Computed values

r²SCAN gives La$_{4}$O$_{4}$Se$_{2}$S(100) surface [Amm2, #38] (terminated by a half layer of LaO, with Se beneath) an occupied surface-state energy referenced to the valence band top of 0.37 eV, an offset of the empty surface band minimum below the bulk CBM of 0.16 eV and a scalar surface stress ½ Tr f (positive if tensile) of 0.2 N/m.
r²SCAN gives TiCuIn(110) surface [Cmcm, #63] (In-terminated, with Cu beneath) a scalar surface stress ½ Tr f (positive if tensile) of 1.6 N/m.
r²SCAN predicts that a neutral V$_{Ga}$ center in GaAl$_{2}$As$_{3}$ [Cc, #9] (gallium-rich environment) has an unrelaxed E$_{form}$ of 4.20 eV and a total magnetic moment change ΔM of 3 μB.
HSE predicts that YBrCl2 [C2/m] has a computed energy band gap of an isolated layer of 5.77 eV.
HSE gives a N$_{Se}$ center in 1T-hafnium diselenide a charge-state transition level (0/−1) referenced to the VBM of 0.01 eV and a charge-state transition level (0/−1) under the CBM of 1.16 eV.
HSE predicts that Si on In's site next to a vacancy of As in CuAu-I ordered InGaAs2 [P-4m2] (an ordered alloy) (remark: the host may rearrange around Si_In–v_As(0)) has an association energy for Si$_{In}^{+1}$ + V$_{As}^{+1}$ + 2 e⁻ -> (Si$_{In}$-V$_{As}$)$^{0}$ (positive = bound) of -0.33 eV.
HSE predicts that the (001) surface of HfZrO4 [P-4m2] (ending in O over Zr, from the bulk band edges) has an E$_{vac}$ − E$_{VBM}$ of 8.9 eV.
r²SCAN predicts that Ti$_{2}$Co$_{2}$Ir$_{2}$GaAl(101) surface [P-4m2, #115] (terminated by a half layer of Co, with GaAl beneath and, on the other side, terminated by a half layer of Co, with 2 Ti beneath) has an averaged surface energy E$_{surf}$ of 2.45 J/m2 and an average isotropic surface stress (positive = tensile) of 1.7 N/m.
r²SCAN predicts that Sm$_{2}$Zn$_{6}$Ge$_{3}$(10-10) surface [P-62m, #189] (terminated by a half layer of Zn$_{2}$Ge, with Zn beneath) has a work function φ of 4.5 eV.
r²SCAN+rVV10 predicts that Ge$_{5}$AsTe$_{4}$(101) surface [I4/mmm, #139] (terminated by a half layer of Ge, with Te, Ge, Te, Ge and As beneath) has a scalar surface stress ½ Tr f (positive if tensile) of 0.9 N/m.
r²SCAN predicts that Er$_{5}$NiPb$_{3}$(10-11) surface [P6$_{3}$/mcm, #193] (terminated by a half layer of Er$_{2}$Ni, with Pb beneath) has a work function φ of 3.4 eV.
r²SCAN gives triclinic tungsten(VI) oxide(001) surface (O-terminated, with WO$_{2}$ beneath, from the bulk band edges) an E$_{vac}$ − E$_{VBM}$ of 8.3 eV.
r²SCAN with HSE06 band edges predicts that a Cl$_{O}$ center in InGa$_{7}$O$_{12}$ [P-1, #2] (Wyckoff site 2i, x = 0.06, y = 0.27, z = 0.04) has a charge-state transition level (+1/0) referenced to the VBM of 3.90 eV and a charge-state transition level (+1/0) under the CBM of 0.03 eV.
r²SCAN gives the (01-1) surface of RbNbO3 [P-1] (ending in half a plane of Rb over O, from the bulk band edges) an E$_{vac}$ − E$_{VBM}$ of 4.8 eV.
r²SCAN predicts that the (101) surface of TmPt2Si2 [I4/mmm] (ending in half a plane of Tm over Pt) has an outward relaxation of surface Tm atoms relative to the slab center of -0.34 Å.
r²SCAN+rVV10 predicts that K$_{2}$OsCOBr$_{5}$(011) surface [Pnma, #62] (O-terminated, with KBr beneath) has an outward relaxation of surface O atoms relative to the slab center of 0.33 Å.